Task: estimate the r²SCAN result for tetragonal BaScPd2 in No. 123.
Answer: absorption of a small sphere in water (400 to 700 nm) 25 μm²/μm³ and absorption of a small sphere in water (700 to 1350 nm) 6.4 μm²/μm³

Q: What does r²SCAN give for hexagonal Li3Sr2C6O6N6F in No. 176?
A: The field gradient Vzz (Li) is 0.091 ×10²¹ V/m², the field gradient's asymmetry (Li) is 0.47, the quadrupole coupling size (Li) is 0.088 MHz, the highest NQR line (Li) is 0.046 MHz, the field gradient Vzz (Sr) is -3.64 ×10²¹ V/m² and the field gradient's asymmetry (Sr) is 0.00.

Q: What does r²SCAN give for monoclinic Mg5Ni3 in No. 15?
A: The electrons per atom (filled shells, Ni 3d) is 9.2 and the band centre from the Fermi level (filled shells, Ni 3d) is -1.40 eV.

Task: estimate the r²SCAN result for hexagonal ErAgSi in No. 189.
Answer: absorption of a small sphere in water (400 to 700 nm) 11 μm²/μm³ and absorption of a small sphere in water (700 to 1350 nm) 4.0 μm²/μm³

Q: What does r²SCAN give for the 119Sn Mössbauer spectrum of monoclinic ordered Hf0.5Zr0.5PdSn in No. 6?
A: The mean isomer shift against CaSnO3 or SnO2 is 1.52 mm/s.

Task: estimate the r²SCAN result for orthorhombic Ba3Ag2Zn2 in No. 71.
Answer: formation energy -0.23 eV per atom

Q: What does r2SCAN+U give for tetragonal Ba2ZrMoO6 in No. 139?
A: The energy above hull is 2 meV/atom and the density is 6.50 g/cm³.

Task: estimate the r²SCAN result for tetragonal Sc3Ir2Ga in No. 123.
Answer: electrons per atom (filled shells, Sc 3d) 1.9, band centre from the Fermi level (filled shells, Sc 3d) -2.86 eV, electrons per atom (filled shells, Ir 5d) 8.1, band centre from the Fermi level (filled shells, Ir 5d) -3.25 eV, electrons per atom (filled shells, Ga 4s) 1.2 and band centre from the Fermi level (filled shells, Ga 4s) -6.82 eV